crystal; space group; case; functional; remark; result
WSiC2; R3m; Ge substituting for C (site 3 of 8), 12.5% Ge; SCAN; -; density of states N(E) averaged over approximately EF ± 0.4 eV 0.413 states/eV per atom
Co2FeNi4Pt; P4mm; neutral Co vacancy (VCo), 32-atom simulation cell; DFT (PBEsol); -; "density of states N(E) averaged over approximately EF ± 0.4 eV 1.141 states/eV per atom; spin polarisation in the vicinity of the Fermi level -46.67 %; total spin moment per cell 33.91 μB; largest local magnetic moment (spin contribution) 2.838 μB"
MgSc2Au; P4/mmm; Ag substituting for Mg, 12.5% Ag; DFT (PBEsol); -; density of states N(E) averaged over approximately EF ± 0.4 eV 0.758 states/eV per atom
Sr2PdNi3Sn4; P-4m2; neutral Sr vacancy, 30-atom cell; HSE03; -; density of states N(E) averaged over approximately EF ± 0.4 eV 0.502 states/eV per atom
zeta-Fe2N-type tungsten semicarbide; -; substitutional Mo on the W site (MoW), 1 out of 16; r2SCAN+rVV10; -; density of states N(E) averaged over approximately EF ± 0.4 eV 0.461 states/eV per atom
Au2CuIn2Sn; P-4m2; -; hybrid DFT (HSE06); -; density of states N(E) averaged over approximately EF ± 0.4 eV 0.314 states/eV per atom
Y2Pt9Ag; P4/mmm; -; BEEF-vdW; -; density of states N(E) averaged over approximately EF ± 0.4 eV 0.809 states/eV per atom
TiMo3Se7Te; P1; neutral Mo-on-Se antisite (site 2 of 7), 24-atom cell; DFT (PBEsol); doubtful: the cells may differ in a second way, such as a distortion that only some of them made, so their differences needn't come from the stated change; density of states N(E) averaged over approximately EF ± 0.4 eV 0.325 states/eV per atom